Calculated properties

[HSE06] wurtzite OZn (#186), Ag_Zn–Mg_Zn complex, charge +1, spin 1, about C1 symmetry, nucleus: Zn with 4 O at 1.95 to 2.01 Å, 3.41 Å from the atom with the most spin (remark: the isotropic part lacks core polarization): isotropic ⁶⁷Zn hyperfine coupling a = -6.03 MHz, axial ⁶⁷Zn hyperfine coupling b (A∥ = a + 2b) = -0.62 MHz
[r2SCAN] CuAu-I ordered In0.5Ga0.5As (#115), Be_Ga–Vac_As complex, In and Ga in alternate (001) planes (the real alloy is mostly random), charge 0, Cs symmetry, atom: the defect's Be, with 3 As as neighbours: on-site force constant (stiffest axis, with all other atoms held) = 8.85 eV/Å², on-site force constant (middle axis, with all other atoms held) = 8.38 eV/Å², on-site force constant (softest axis, with all other atoms held) = 2.73 eV/Å²
[r²SCAN+rVV10] H-precovered 4H-SiC(0001) surface with bilayer steps, bare only where the reaction needs open sites, reaction SiH3Cl(g) → SiH3* + Cl* (dissociative adsorption) at two neighbouring atoms of a step's edge (bare C and bare C), 2.62 nm² cell: length of the new Si-C bond in the product = 1.92 Å, length of the new Cl-C bond in the product = 1.84 Å
[r2SCAN] Mo (Im-3m), ordered alloy with Os on 1 of 16 Mo sites, neutral Mo15Os cell of symmetry Pm-3m, in tension along [100], other stresses relaxed: transverse strain (along [010], at 1% tensile strain) = -0.3 %, transverse strain (along [010], at 2.5% tensile strain) = -0.6 %, transverse strain (along [010], at 5% tensile strain) = -1.3 %, transverse strain (along [010], at 7.5% tensile strain) = -1.9 %, transverse strain (along [010], at 10% tensile strain) = -2.6 %, transverse strain (along [010], at 11.2% tensile strain) = -3.0 %
[RPBE//r²SCAN+rVV10] Cl-passivated Ge(100)-(2×1), one Cl per dimer atom, with 18.8 O per nm² adsorbed, reaction H2O(g) → O(surface) + H2(g), 1.28 nm² cell (remark: r2SCAN+rVV10 missed its lab check on metals; a rebuilt layer, which a real surface needn't reach): mean reaction energy (from zero up to this coverage) = 0.32 eV
[a collision-limit estimate on PBE0-D3(BJ)] the gas-phase reaction Cr(CO)5(NCMe) → Cr(CO)4(NCMe) + CO, NCMe: acetonitrile (remark: not checked against measurements): log10 of an upper bound on the high-pressure rate constant in s⁻¹ (200 °C) = 0.6, log10 of an upper bound on the high-pressure rate constant in s⁻¹ (300 °C) = 3.7, log10 of an upper bound on the high-pressure rate constant in s⁻¹ (400 °C) = 5.9
[r2SCAN] a-InZnO (In:Zn = 1:3), In atom (bonded to 6 O; 2.76 Å from the defect) at interstitial H (charge +1; as a hydroxyl; nearest metals Zn at 2.3 Å, Zn at 2.5 Å, In at 2.8 Å, In at 2.8 Å and In at 3.0 Å) (remark: not checked against measurements; a learned potential made the glass; includes a lasting rearrangement of the glass; without the cell's charged background, about 0.2 eV higher per unit of positive charge; with the core hole its sign may differ): initial-state In 1s binding-energy shift (relative to its element's mean in the defect-free film) = -0.53 eV, initial-state In 1s binding-energy shift (relative to the same atom without the defect) = 0.06 eV
[r2SCAN] amorphous Ga-Zn oxide (Ga:Zn = 1:5), Zn atom (bonded to 3 O; 3.60 Å from the defect) at an O vacancy (charge +2; the missing O was bonded to 1 Ga and 3 Zn; nearest metals Ga at 2.0 Å, Zn at 2.1 Å, Zn at 2.6 Å, Zn at 2.7 Å and Ga at 3.2 Å) (remark: such values missed their lab check; a learned potential made the glass): quadrupole coupling C_Q of ⁶⁷Zn = 48.4 MHz, field-gradient asymmetry η = 0.22